hydroxyl-covered (0001) face of alpha-Al2O3 with 15.3 bridged OH groups/nm², band of the bend of OH bonded to two Al and Hf (the lower in wavenumber of 2 such; 2 modes per cell) at the reacting site after the step O-HfCl3* + H2O → O-HfCl2(OH)* + HCl (earlier: HfCl4 binds at O-H and loses Cl as HCl), A_cell = 1.4 nm² / r2SCAN+rVV10 (remark: such values missed their lab check in r2SCAN+rVV10; the product may have lower forms; less sure, as it couples to atoms that were held) / lowest harmonic frequency in the band 855 cm^-1 / harmonic vibrational frequency of the band's highest mode 864 cm^-1 / harmonic frequency ω seen with the IR field perpendicular to the surface plane 855 cm^-1 / harmonic vibrational frequency (E ∥ surface) 861 cm^-1
reaction AlH(CH3)2Cl* + Ti(CH3)Cl2* → Al(CH3)2Cl* + TiH(CH3)Cl2* on the Al-terminated Al3Ti(110) surface / harmonic transition-state theory on RPBE//rev-vdW-DF2 (remark: an adsorbate has partly split; the program warned about an electronic state; only an estimate, as no saddle converged) / 300 °C reverse rate constant per site at unit coverages, log10(k/s⁻¹) -1.1
(NH2 + H)/Si(100)-(2×1) (1 NH2 and 1 H per dimer, all NH2 on the same side of the row), reaction NH2* + BuSH → SBu* + NH3 (BuSH = butanethiol), 1.18 nm² supercell, gas pressure 10 Pa / transition-state theory on ωB97M-V//r2SCAN+rVV10 (remark: r2SCAN+rVV10 missed its lab check on sticking probabilities) / Arrhenius activation energy of the reaction from the adsorbed state at 250 °C 0.66 eV / base-10 logarithm of the unimolecular rate constant from the adsorbed state in s⁻¹ at 250 °C 3.8 / log10 k_r (reverse reaction, k_r in s⁻¹) at 250 °C 3.3 / log10 of the reactive sticking coefficient at 250 °C -8.2
Ge(100) (2×1) surface with two H per dimer, one on each dimer atom, reaction Ge-H* + Hf(NMe2)4 → Ge-Hf(NMe2)3* + HNMe2 (ligand exchange on a hydrogen-ended surface), lateral cell area of 1.28 nm² / rev-vdW-DF2//r2SCAN+rVV10 (remark: not checked against measurements) / E_a from the adsorbed state 0.22 eV / TS energy vs. separated reactants -0.39 eV / reverse activation barrier measured from the adsorbed final state 0.41 eV / effective energy barrier including the desorption step (largest climb from any state to any later state) 0.34 eV